Simulation summary

HSE06-D3(BJ)//r2SCAN+rVV10 predicts that the reaction [C6H5N]H* + MoO2Cl2 → [C6H5N]MoO2Cl* + HCl at a full inhibitor layer of aniline (bound by aniline → C6H6N* + H*; 1.4 per nm²), less one molecule per cell, on SiO₂ (amorphous, dried, strained exposed Si, 1.4 free OH/nm²) (1.45 nm² supercell) (remark: not checked against measurements; one patch of a glass that a learned potential made; the slab has a lower form) has an E_TS − E(separated reactants) of 0.52 eV, a reaction energy with the products still adsorbed, referenced to the separated reactants of -0.14 eV and a reaction energy from the separated reactants to the separated products of 0.32 eV.